According to HSE06, a V_Sn^× center in Ge2SnYb2 (space group P4/mbm) (30-atom supercell) (remark: doubtful) has a density of electronic states g(E) within roughly 0.4 eV on either side of the Fermi level of 0.375 states/eV per atom.

According to r2SCAN+SOC, an Ag_Sn^× center (site 2 of 3) in Ag3CuLa2Sn4 (space group P-4m2) (30-atom supercell) has a density of electronic states g(E) within roughly 0.4 eV on either side of the Fermi level of 0.371 states/eV per atom.

At the r2SCAN level, the (10-10) face of NiSnY (space group P-62m) (12.5 Å slab) shows an avg. NN distance rNN of 2.725 Å, a separation of the film's two opposite outermost atomic planes of 11.09 Å and a minimum distance between any two atoms of 2.604 Å.

At the LDA level, a V_Ag^× center (site 1 of 2) in Ag3Au12Zn (space group P4/mmm) (32-atom host supercell, chemical potentials taken from the elemental phases) (remark: doubtful: it includes the strain energy of another functional's geometry) shows a formation enthalpy of 1.5 eV.

At the r2SCAN level, a Cu_Fe center (next to 6 Fe, 4 Ti and 4 Zr) in Fe3Ti2Zr (space group P4/mmm) (site fraction 1/12) shows a density of electronic states g(E) within roughly 0.4 eV on either side of the Fermi level of 0.430 states/eV per atom.

At the r2SCAN level, the (110) face of GeNi5 (space group Cmme) (4.0 Å slab) shows an avg. NN distance rNN of 2.412 Å, a separation of the film's two opposite outermost atomic planes of 2.256 Å and a minimum distance between any two atoms of 2.377 Å.

According to r2SCAN+SOC, a V_P^× center in BaP2RhRu (space group I-4m2) (25-atom supercell) has a density of electronic states g(E) within roughly 0.4 eV on either side of the Fermi level of 0.338 states/eV per atom.

According to HSE06, the (11-20) surface of Ti4SiC2Sb (space group P-6m2) (6.2 Å film) has a calculated E_gap of 0.0 eV.

At the PBEsol+DMFT level, the (110) face of Co2Ni3 (space group I4/mmm) (3.4 Å slab) shows a maximum dynamically screened moment of a d shell in the paramagnetic state of 1.564 Bohr magnetons and a max. d-shell μ_inst of 1.840 Bohr magnetons.

According to r2SCAN, a neutral Au-on-In antisite in PdAu3Cu2In3 (space group P-62m) (27-atom cell) has an average outward movement of the atoms coordinating the defect site of -0.016 Å and a maximum change in position of a host atom of 0.128 Å.

According to PBEsol, the (010) face of As2Ga2InSb (space group Cm) (4.2 Å slab) has a surface energy of 0.5 J/m2.

According to optB88-vdW, the (110) face of Se4Ti3 (space group C2/m) (10.0 Å slab) has an electron work function of 4.8 eV.